Calculated properties

formula & symmetry & case & method & average displacement of first-nearest-neighbor atoms away from the defect site [Å] & maximum change in position of a host atom [Å] \\
\hline
MoVS2Se2 & P-6m2 & neutral V vacancy, 24-atom cell & PBE+D3(BJ) & 0.087 & 0.102 \\
Mg4SSe2Te & Cm & neutral S-on-Te antisite, 32-atom cell & r2SCAN & -0.255 & 0.270 \\
Ta3NbO10 & Amm2 & neutral Ta vacancy (site 1 of 3), 28-atom cell & PBEsol & -0.140 & 0.845 \\
MgCrO4 & No. 63 & neutral magnesium-on-chromium antisite, cell size N_atoms = 36 & PBEsol & 0.038 & 0.690 \\
GeSi2C2Sn & No. 156 & neutral silicon-on-tin antisite, cell size N_atoms = 24 & r2SCAN & -0.180 & 0.231 \\
Mg3MnO4 & No. 221 & neutral oxygen vacancy defect (next to 4 Mg and 2 Mn), cell size N_atoms = 32 & PBEsol & -0.014 & 0.122 \\
InGa3Al2P6 & No. 25 & neutral indium-on-gallium antisite (site 2 of 2), cell size N_atoms = 24 & PBEsol & 0.135 & 0.144 \\
rhombohedral BiFeO3 & R3c & neutral Fe vacancy, 30-atom cell & PBE & 0.232 & 0.280 \\